rearranged form of bare monoclinic HfO2(001), then modified (O replaced by 2 F: 8.5 per nm²), recoil ejection of HfF5 from the surface, kick along the outward normal to the group HfF5 as a whole with ligands that it shared with its neighbours, which has 1 Hf-O, 1 Hf-F and 5 F-Hf bonds to the surface and whose Hf lies 1.57 Å below the highest atom, 1.06 nm² cell at 0 K | HSE06 on r2SCAN geometries (remark: not checked against measurements) | E_removal (neutral HfF5 to infinite separation, unrelaxed) 13.92 eV
initially bare TiN(100), then modified (N replaced by 3 F: 1.4 per nm²), recoil ejection of F from the surface, kick along the outward normal to the F atom, which has 5 F-Ti bonds to the surface and lies 2.01 Å below the highest atom, 0.71 nm² cell at 0 K | RPBE on r2SCAN geometries (remark: not checked against measurements) | energy required to fully detach neutral F without re-optimisation of any atomic positions 5.10 eV
monolayer MoS2 with an areal density of 2.9 nm⁻² of O substituted on the S sublattice, recoil ejection of MoO2 from the surface, MoO2 kicked as a unit along the outward surface normal, shared ligands included, bound by 4 Mo-S and 4 O-Mo bonds, Mo 1.66 Å below the topmost atom, 1.40 nm² supercell, T = 0 K | PBEsol on r2SCAN geometries (remark: not checked against measurements) | E_removal (neutral MoO2 to infinite separation, unrelaxed) 17.68 eV
reconstructed NH2,NH-terminated amorphous Si3N4 after addition of HCl at 0.9 per nm², recoil ejection of Cl from the surface, Cl coordinated to 1 Si of the surface, topmost atom 0.42 Å higher, Cl kicked straight out along the normal, lateral cell area 1.16 nm², 0 K | HSE06 on r2SCAN geometries (remark: not checked against measurements; a learned potential made the glass) | energy required to fully detach neutral Cl without re-optimisation of any atomic positions 4.99 eV
fluorinated α-Al2O3(0001), with 15.3 bridging F per nm², then modified (O replaced by 2 F: 2.9 per nm²), recoil ejection of AlF from the surface, COM kick to AlF along the outward normal, 5 Al-F bonds to slab, group's Al at depth 1.35 Å from topmost atom, A_cell = 1.37 nm², T = 0 K | RPBE on r2SCAN geometries (remark: not checked against measurements) | E_removal (neutral AlF to infinite separation, unrelaxed) 11.79 eV
initially clean Al(100) with 3.1 Cl atoms added per nm², recoil ejection of AlCl from the surface, kick along the outward normal to the group fragment of 1 Al and 1 Cl as a whole, which has 1 Al-Al and 2 Al-Cl bonds to the surface and whose Al lies 1.87 Å below the highest atom, 1.27 nm² cell at 0 K | r2SCAN+rVV10 on r2SCAN geometries (remark: the same calculation in r2SCAN missed its lab check on differences between elements' cohesive energies) | frozen-atom removal energy (to take neutral fragment of 1 Al and 1 Cl far away with every atom frozen) 3.20 eV
clean Si(100)-p(2×2) buckled-dimer surface after addition of 10.2 Br atoms per nm², recoil ejection of Br from the surface, T = 0 K, cell area A = 1.18 nm², outward recoil ⊥ surface, outermost Br bound to 1 surface Si | RPBE on r2SCAN geometries (remark: the same calculation in r2SCAN missed its lab check on differences between elements' cohesive energies) | energy required to fully detach neutral Br without re-optimisation of any atomic positions 3.09 eV
clean Ge(100)-p(2×2) buckled-dimer surface after addition of 6.3 O atoms per nm², recoil ejection of GeO from the surface, kick along the outward normal to the group GeO as a whole with ligands that it shared with its neighbours, which has 1 Ge-O and 1 O-Ge bonds to the surface and whose Ge is outermost, 1.28 nm² cell at 0 K | r2SCAN+rVV10 on r2SCAN geometries (remark: the same calculation in r2SCAN missed its lab check on differences between elements' cohesive energies) | E_removal (neutral GeO to infinite separation, unrelaxed) 5.90 eV